- an O vacancy with added NH near the interface of amorphous Al2O3 on ZnO(11-20), 0.5 Å into the amorphous Al2O3 from interface 1: HSE (remark: one site in one model; its depth differs with its charge) total spin moment in charge state +2 0.00 μ_B